When a vacant nitrogen site neighboring an interstitial hydrogen atom in h-boron nitride (at the measured lattice, charge -1, spin 1/2, about Cs symmetry, nucleus: B with 3 N at 1.42 to 1.43 Å, 2.39 Å from the atom with the most spin) is calculated with HSE06 hybrid DFT, the ¹¹B quadrupolar coupling constant CQ is 3.59 MHz, the EFG asymmetry parameter η is 0.08, the Voronoi spin population of the atom is 0.051 electrons, the s-projected spin magnetization within the atom's PAW sphere is 0.002 electrons and the PAW-sphere p spin population of the atom is 0.031 electrons.
We ran r2SCAN+rVV10 on w-AlN:Sc with Sc at 33.3% of cation sites, filling adjacent (0001) cation layers successively (stress: 0, cell: Al32Sc16N48, polarization switching: homogeneous, path: via layered hexagonal) (remark: not checked against measurements) and found that its energy barrier to polarisation reversal, ΔEb is 95.7 meV per formula unit and its total energy change on polarization reversal with the dopant configuration frozen is -6.6 meV per formula unit.
We ran PBEsol ΔSCF on r2SCAN+rVV10 geometries on a Hf atom (in Cl3Hf; bonded to 3 Cl, and to 3 Ru of the surface) of the adsorbed product of the step HfCl4 → HfCl3* + Cl* on adsorbate-free Ru(0001) (coverage 0.99 × 10¹⁴ cm⁻²) (remark: not checked against measurements; the product may have lower forms; less sure for a transition metal in a compound) and found that its work-function-corrected Hf 4f7/2 binding energy shift vs. Hf with 4 bonded Cl neighbours in HfCl4 vapour (Φ of the adsorbate-free surface added) is -3.30 eV.
When an isolated pair of neutral Li and Ga atoms (lowest electronic state found, relative to the separate atoms) is calculated with scalar-relativistic LDA (remark: not checked against measurements), the E_int at R = 1.3 Å is 6.017 eV, the E_int at R = 1.4 Å is 4.047 eV, the E_int at R = 1.5 Å is 2.629 eV, the E_int at R = 1.6 Å is 1.611 eV, the E_int at R = 1.8 Å is 0.387 eV and the E_int at R = 2 Å is -0.341 eV.
We ran harmonic transition-state theory on r2SCAN+rVV10//rev-vdW-DF2 on the elementary step HCOOH* → HCOO* + H* on CO-covered Rh(111) with 9.9 preadsorbed CO per nm² (cell cross-section 1.01 nm^2) (remark: the same calculation in rev-vdW-DF2 missed its lab check on clean surfaces' barriers; the barrier may be too high, as the path starts above the reactants' lowest state; the slab's lower magnetic state isn't used) and found that its log10(kf/s⁻¹) at 200 °C is 4.0, its log10(kf/s⁻¹) at 300 °C is 5.5, its log10(kf/s⁻¹) at 400 °C is 6.6 and its log10(k_rev/s⁻¹) at 300 °C, per site at unit coverages is 6.6.
When the gas-phase reaction AlCl2(NH2) → AlCl2 + NH2 is calculated with ωB97M(2)//PBE0-D3(BJ) (remark: not checked against measurements), the bond dissociation enthalpy at 298 K is 450.9 kJ/mol.
When an unsupported (0001) slab of corundum-type α-Al2O3 (space group R-3c) containing 8 cation layers (reference cell for hkl: 4.8 × 4.8 × 13.0 Å, adsorbate loading per face: 3 H2O per 20 Å²) is calculated with PBEsol on r2SCAN+rVV10 geometries (remark: not checked against measurements; sensitive to the arrangement of H), the magnitude of the vacuum-level offset between the two faces is 0.01 eV.
We ran scalar-relativistic r2SCAN on an isolated pair of neutral Ca and Sr atoms (lowest electronic state found, positive if the Sr end is positive) and found that its net electric dipole at a pair distance of 3.25 Å is 0.75 D, its net electric dipole at a pair distance of 3.5 Å is 0.81 D, its net electric dipole at a pair distance of 3.75 Å is 0.36 D and its net electric dipole at a pair distance of 4 Å is 0.32 D.
We ran scalar-relativistic MP2 on the isolated neutral Cr–Zn diatomic system (lowest-energy state found, classical scattering from the repulsive branch, as a function of c.m. collision energy) (remark: not checked against measurements; less sure, as one determinant describes the pair poorly) and found that its momentum-transport cross section for collisions at 100 eV is 3.49 Å², its momentum-transport cross section for collisions at 300 eV is 2.07 Å², its momentum-transport cross section for collisions at 1000 eV is 1.07 Å² and its momentum-transport cross section for collisions at 3000 eV is 0.562 Å².
When Cu4La3O2P4 (space group I4/mmm, no. 139) (r2SCAN lattice parameters and atomic positions) is calculated with GGA-PBEsol, the ρ₀λ product along a (constant mean free path approximation) is 23.1 ×10⁻¹⁶ Ω m², the ρλ along the c axis at constant λ is 126 ×10⁻¹⁶ Ω m² and the ρλ (constant λ, from direction-averaged σ) is 31.8 ×10⁻¹⁶ Ω m².
When H at the position of one O atom in amorphous Al2O3 between Ru(0001) electrodes (N = 10.5×10¹³ cm⁻², 1.1 Å from the electrode's outermost plane at interface 1, site with 2 Al and 1 Ru bonds) is calculated with r2SCAN meta-GGA (remark: one site in one model; the defect moves or rebonds away from this site; not checked against measurements), the formation energy with the electron reservoir at the electrode Fermi level and H2 and O2 molecules as the atomic reservoirs is 3.36 eV.
When an acac adlayer on Al/Ni-terminated NiAl(110) (1.64 nm² cell, acac: acetylacetonate) is calculated with optB88-vdW//rev-vdW-DF2 (remark: not checked against measurements; the surface itself rearranges; at best metastable in rev-vdW-DF2; may be far too high, as forms that rebuild the surface were set aside), the adsorbate formation energy, averaged over all adsorbates at 4.9/nm², with respect to CH4(g), H2O(g) and H2(g) is 4.69 eV.
When the gas-phase dissociative electron attachment e⁻ + RuCpCl(CO) → RuCpCl⁻ + CO is calculated with PBE0-D3(BJ)//ωB97X-D3(BJ) (remark: not checked against measurements; a ground state's spin is unsure), the thermochemical threshold Eth(0 K) is 0.86 eV.
When an N atom (in C10H26HfN3; bonded to 2 C and Hf; one of 2 alike) of the adsorbed product of the step O-Hf(NEt2)3* → O-Hf(NHEt)(NEt2)2* + CH2=CH2 (earlier: Hf(NEt2)4 binds at O-H and loses NEt2 as HNEt2) on silanol-terminated SiO2 (α-cristobalite, (101) face) with 4.9 single ≡Si–OH sites per nm² (coverage 0.61 × 10¹⁴ cm⁻²) is calculated with HSE06 ΔSCF on r2SCAN+rVV10 geometries (remark: not checked against measurements; the product may have lower forms), the core-level N 1s binding-energy shift (relative to N bonded to 2 C and Hf in gaseous Hf(NEt2)4) is 0.18 eV.
When the reaction Si-N + NH3 → Si-NH2 + H-N of one molecule with one Si-N bond in silicon-rich a-SiN:H ([H] = 13 at.%, cell composition Si52N56H16) (for one representative 1.75 Å Si–N bond, attacked Si coordinated by 4 N, leaving N by 3 Si, at 118° and 127° to the breaking bond) is calculated with r2SCAN+rVV10 (remark: barely checked against measurements; the glass is a bond-switching model; probably about 0.2 eV too low, to judge by coupled cluster on molecules; the attacked bond doesn't fully break; a higher saddle may lie on the way), the barrier height ΔE‡ relative to the infinitely separated molecule and glass is 2.57 eV and the E_act with respect to the molecule's most favorable state next to the bond is 3.17 eV.
We ran ωB97M-V/C-PCM//B3LYP-D4 on the aqueous reaction between NH3 and Si(OH)3-F that breaks the Si–F bond (1 M etchant, 3 more waters treated explicitly, associative channel) (remark: this method missed its lab check) and found that its reactant-complex free energy at 25 °C, referenced to the free reactants is 17.9 kJ/mol, its G(TS1) − G(separated reactants) for Si–N formation at 25 °C is 39.3 kJ/mol, its ΔG(INT) vs. separated reactants (adduct, 25 °C) is 20.4 kJ/mol, its G(TS2) − G(separated reactants) for the Si–F bond-breaking step at 25 °C is 74.6 kJ/mol and its product-complex free energy at 25 °C, referenced to the free reactants is 69.5 kJ/mol.